Simulation summary

compound, symmetry, case, functional, remark, result, experiment
B1 strontium monoxide, -, -, DFT (LDA), -, mean clamped-ion dielectric constant 3.899; long-wavelength refractive index n∞ averaged over polarisation directions 1.974; birefringence (ne − no) 0.000, "electronic permittivity = 3.31 (square of refractive index), refractive index = 1.87 (average index)"
cubic MgHfIrTl intermetallic, "F-43m, no. 216", in the MgHfIrAl lattice, DFT-PBEsol, doubtful, mean clamped-ion dielectric constant 18.87; long-wavelength refractive index n∞ averaged over polarisation directions 4.344, -
monoclinic lithium vanadium fluoride LiVF6, "C2/m, no. 12", uniaxial [001] strain of -1.2%, DFT-PBEsol, -, mean clamped-ion dielectric constant 2.440; long-wavelength refractive index n∞ averaged over polarisation directions 1.562, -
Ba2Mg3O5, Immm, -, DFT-r2SCAN, -, mean clamped-ion dielectric constant 3.710; long-wavelength refractive index n∞ averaged over polarisation directions 1.926, -
zinc blende cadmium(II) telluride, "F-43m, no. 216", uniaxial [110] strain of +1.5%, DFT-r2SCAN, doubtful, mean clamped-ion dielectric constant 7.546; mean κ_lat (T = 300 K) 6.285 W/(m K); directionally averaged lattice thermal conductivity at 300 K without isotope scattering 6.412 W/(m K); long-wavelength refractive index n∞ averaged over polarisation directions 2.747, "unstrained CdTe (F-43m): refractive index = 2.69 (at 10000 nm, 298 K); unstrained CdTe (cubic, F-43m): electronic permittivity = 7.2, thermal conductivity = 6.3 W/(m K) (300 K)"
monoclinic Au3AgC4N4S4, "Pm, no. 6", -, DFT-r2SCAN, -, mean clamped-ion dielectric constant 4.779; long-wavelength refractive index n∞ averaged over polarisation directions 2.186, -
rhombohedral LuNaPo2, "R-3m, no. 166", -, DFT-PBEsol, doubtful, mean clamped-ion dielectric constant 9.513; long-wavelength refractive index n∞ averaged over polarisation directions 3.084; birefringence (ne − no) -0.568, -
rhombohedral niobium gallium fluoride NbGaF6, "R-3, no. 148", -, DFT-r2SCAN, -, mean clamped-ion dielectric constant 2.154; long-wavelength refractive index n∞ averaged over polarisation directions 1.468; birefringence (ne − no) 0.003, -
monoclinic Ag2MgSiSe2S2, "Pc, no. 7", -, HLE16, -, mean clamped-ion dielectric constant 4.562; long-wavelength refractive index n∞ averaged over polarisation directions 2.136, -
orthorhombic CaCs2ICl3, "Immm, no. 71", -, r2SCAN+D3(BJ), -, mean clamped-ion dielectric constant 2.557; long-wavelength refractive index n∞ averaged over polarisation directions 1.599, -
In2Al3As4P, R3m, -, DFT-PBEsol, doubtful, "mean clamped-ion dielectric constant 10.88; mean κ_lat (T = 300 K) 17.33 W/(m K); κL (⊥ c, 300 K) 20.68 W/(m K); c-axis phonon thermal conductivity κph at T = 300 K 10.61 W/(m K); directionally averaged lattice thermal conductivity at 300 K without isotope scattering 17.34 W/(m K); long-wavelength refractive index n∞ averaged over polarisation directions 3.298", -
tetragonal HfRb2BrI5, "I4mm, no. 107", -, DFT-r2SCAN, -, mean clamped-ion dielectric constant 3.677; long-wavelength refractive index n∞ averaged over polarisation directions 1.917; birefringence (ne − no) -0.039, -
AgSbF6, R-3, -, DFT-PBEsol, -, mean clamped-ion dielectric constant 2.471; long-wavelength refractive index n∞ averaged over polarisation directions 1.572, -
orthorhombic ZrLi2GeN2O2, "Pmm2, no. 25", -, DFT-r2SCAN, -, mean clamped-ion dielectric constant 5.841; long-wavelength refractive index n∞ averaged over polarisation directions 2.417, -
rhombohedral perovskite potassium metaniobate, -, biaxially strained by -1% in the (0001) plane, DFT (LDA), -, mean clamped-ion dielectric constant 5.423; long-wavelength refractive index n∞ averaged over polarisation directions 2.329; birefringence (ne − no) -0.084, "unstrained KNbO3 (Amm2): electronic permittivity = 4.5 (single crystal, at 1060 nm, square of refractive index at 1.06 um), refractive index = 2.3; unstrained KNbO3 (orthorhombic, Amm2): size of the birefringence = 0.1789 (single crystal, at 532 nm)"
SiGeO4, Pnc2, -, r2SCAN+D3(BJ)-ATM, -, mean clamped-ion dielectric constant 3.669; long-wavelength refractive index n∞ averaged over polarisation directions 1.915, -
tetragonal TiCs2I2Br4, "I4/mmm, no. 139", -, r2SCAN+D3(BJ)-ATM, -, mean clamped-ion dielectric constant 4.119; long-wavelength refractive index n∞ averaged over polarisation directions 2.030, -
Ba2SrCaTe4, I4/mmm, -, DFT-PBEsol, -, mean clamped-ion dielectric constant 6.431; long-wavelength refractive index n∞ averaged over polarisation directions 2.536; birefringence (ne − no) -0.001, -
orthorhombic francium gold sulfide FrAuS, "Cmcm, no. 63", -, DFT-PBEsol, -, mean clamped-ion dielectric constant 4.669; long-wavelength refractive index n∞ averaged over polarisation directions 2.161, -
monoclinic Bi3YO2S4, "Cm, no. 8", -, DFT-PBEsol, -, mean clamped-ion dielectric constant 11.99; long-wavelength refractive index n∞ averaged over polarisation directions 3.463, -
tetragonal ordered Cs0.5Rb0.5K2TeH, "I4/mmm, no. 139", uniaxial [110] strain of -4.5%, AK13, -, mean clamped-ion dielectric constant 3.062; long-wavelength refractive index n∞ averaged over polarisation directions 1.750, -
cubic barium rhodium tantalum oxide Ba2RhTaO6, "Fm-3m, no. 225", -, DFT-PBEsol, doubtful, mean clamped-ion dielectric constant 6.746; mean κ_lat (T = 300 K) 8.838 W/(m K); directionally averaged lattice thermal conductivity at 300 K without isotope scattering 8.871 W/(m K); long-wavelength refractive index n∞ averaged over polarisation directions 2.597, -
orthorhombic NaHCl2, "Pnnm, no. 58", -, DFT-r2SCAN, -, mean clamped-ion dielectric constant 2.434; long-wavelength refractive index n∞ averaged over polarisation directions 1.560, -
tetragonal NbFr2SeI4Cl, "I4mm, no. 107", -, DFT-PBEsol, doubtful, mean clamped-ion dielectric constant 5.592; long-wavelength refractive index n∞ averaged over polarisation directions 2.365, -
monoclinic Ga2InCd3P3Se3, "Cm, no. 8", -, DFT-PBEsol, doubtful, mean clamped-ion dielectric constant 9.990; long-wavelength refractive index n∞ averaged over polarisation directions 3.161, -
Mg4STe3, Pmm2, -, DFT (LDA), -, mean clamped-ion dielectric constant 5.409; long-wavelength refractive index n∞ averaged over polarisation directions 2.326, -
SeO2, Fdd2, -, DFT-PBEsol, -, mean clamped-ion dielectric constant 5.157; long-wavelength refractive index n∞ averaged over polarisation directions 2.271, SeO2 (P42/mbc): refractive index = 1.76 (at 589 nm)
orthorhombic Al2CaSe3S, "Ccc2, no. 37", -, DFT-PBEsol, -, mean clamped-ion dielectric constant 5.992; long-wavelength refractive index n∞ averaged over polarisation directions 2.448, -
monoclinic gold aluminum selenide AuAlSe2, "C2/c, no. 15", -, DFT-PBEsol, doubtful, mean clamped-ion dielectric constant 10.07; long-wavelength refractive index n∞ averaged over polarisation directions 3.174, -
Sr2ZrPdO6, Fm-3m, -, DFT (LDA), -, mean clamped-ion dielectric constant 6.142; long-wavelength refractive index n∞ averaged over polarisation directions 2.478; birefringence (ne − no) 0.000, -
InTaF6, R-3, -, DFT-PBEsol, -, mean clamped-ion dielectric constant 2.096; long-wavelength refractive index n∞ averaged over polarisation directions 1.448; birefringence (ne − no) 0.000, -
RbNa2P, Fm-3m, -, DFT-PBEsol, doubtful, mean clamped-ion dielectric constant 7.512; long-wavelength refractive index n∞ averaged over polarisation directions 2.741, -